{"formula": "MgZnO2", "sg": "Pmc2_1", "case": "point defect Cd(Mg), an ordered alloy", "xc": "r²SCAN", "net atomic charge of Cd from Bader analysis, defect charge state 0 [e]": 1.19}
{"formula": "ScAl7N8", "sg": "Cm", "case": "point defect Cd(Sc), an ordered alloy", "xc": "r²SCAN", "net atomic charge of Cd from Bader analysis, defect charge state -1 [e]": 0.94}